Tl5In3Te4 [P3m1] by DFT-r2SCAN => energy of mixing from In2Te and Tl2Te in the P-3m1 structure 5.566 meV/atom